Task: estimate the r²SCAN+D3(BJ) result for Sn3S4Se2 (Cm) (-1.5% biaxial strain in the (001) plane).
Answer: volume 23.6 Å³ per atom